Simulation summary

SevenNet-l3i5 (machine-learned potential) gives orthorhombic WCrO$_4$(010) surface in Cmmm, No. 65 (film 13.4 angstroms in thickness) (remark: not the ground state) a specific surface energy of 0.7 J m⁻².

PET-OMAD-S+D3(BJ) (machine-learned potential) gives rhombohedral CdZn$_3$S$_4$(11$\bar{2}$0) surface in R3m, No. 160 (film 5.8 angstroms in thickness) a specific surface energy of 0.7 J m⁻².

PET-OMat-S (machine-learned potential) gives orthorhombic Ca$_3$CrN$_3$(001) surface in Cmcm, No. 63 (film 7.5 angstroms in thickness) a specific surface energy of 0.6 J m⁻².

PBEsol gives monoclinic Ga$_4$Se$_3$Te$_3$(010) surface in Cm, No. 8 (film 4.0 angstroms in thickness) a specific surface energy of 0.3 J m⁻².